With DFT (LDA), we obtain for a Bi substitutional on Te (site 6 of 7) in Mo3VSeTe7 (P3m1) (1 of 21 replaced) (remark: doubtful: the moment doesn't fit the electron count, so bands are partly filled on this k-mesh) a net spin magnetization integrated over the cell of 3.038 Bohr magnetons and a maximum local spin moment of 0.877 Bohr magnetons.